PtNbS₂Se₂ (P6̄m2); r²SCAN+D3(BJ); average DOS within approximately ±0.2 eV of the Fermi level 0.688 states/eV per atom